First-principles data

Task: estimate the r2SCAN ΔSCF result for a Zn atom (neighbours O at 1.83, 1.88 and 1.88 Å; nearest metal Zn at 2.95 Å; 2.43 Å from the defect) at an O vacancy (charge +2; the missing O was bonded to 2 In and 1 Zn; nearest metals Zn at 2.4 Å, Zn at 2.8 Å, In at 2.9 Å, Ga at 3.9 Å and Zn at 4.0 Å) in amorphous InGaZnO4 of low density (4.75 g/cm³) (remark: not checked against measurements; a learned potential made the glass; includes a lasting rearrangement of the glass; without the cell's charged background, about 0.2 eV higher per unit of positive charge).
Answer: ΔE<sub>B</sub>(Zn 2p) with respect to the pristine-film Zn average 0.73 eV